Within DFT (r2SCAN), orthorhombic Sc₄Hf [Cmmm, #65] is found to have a B0 of 63 GPa.